GGA-PBEsol gives ordered PbHf0.5Ti0.5O3 [No. 123] (6 GPa) an atomic volume of 12.6 A^3/atom.
MACE-MPA-0 (machine-learned potential) gives Sr3HfTi2O9 [P4/mmm] a lowest zone-center optical phonon frequency (negative if imaginary) of -194.3 cm⁻¹.
r²SCAN gives NaNbSe2 [P63/mmc] (-2.4% biaxial strain in the (0001) plane) a hole effective mass m_h* harmonically averaged over directions of 0.618 m0.
SevenNet-l3i5 (machine-learned potential) gives Hf2ZrTiS8 [P-42m] an atomic volume of 20.3 A^3/atom.
SevenNet-l3i5 (machine-learned potential) predicts that Mg4ZrGeO8 [No. 12] (remark: without LO-TO splitting) has a highest-frequency Γ mode without LO–TO splitting of 681 cm⁻¹.
GGA-PBE predicts that cubic perovskite PbSnO3 (remark: doubtful) has a hole effective mass m_h* harmonically averaged over directions of 1.496 m0.
LDA+SOC gives ordered GeS0.25Se0.25Te0.5 [No. 6] (remark: doubtful: it includes the strain energy of another functional's geometry) a formation enthalpy of -0.12 eV atom⁻¹.
Experimentally, NaF (Fm-3m) has a = 4.629 Å (rock salt) and a density of 2.8021 g/cm³ (villiaumite, X-ray). GGA-PBEsol predicts that rock-salt NaF has a length of lattice vector a of 4.621 Å, a calculated density of 2.826 g/cm^3 and a mean nearest-neighbour distance of 2.311 Å.
DFT-LDA predicts that Si5C7 [No. 8] has a mean density of states in a window of roughly ±0.4 eV centred on E_F of 0.095 states/eV per atom.
GGA-PBE gives ordered LiTa0.5Nb0.5O3 [No. 123] a theoretical minimum direct band gap of 2.160 eV.
GGA-PBEsol gives Ta2Al3C4 [No. 194] an atomic volume of 11.1 A^3/atom.
SevenNet-l3i5 (machine-learned potential) predicts that LiCu3O2 [No. 166] has a formation enthalpy of -0.75 eV atom⁻¹.